DFT results

- Chevrel-phase Mo3Te4: TM (remark: doubtful) theoretical HOMO-LUMO energy gap ΔEHL 0.000 eV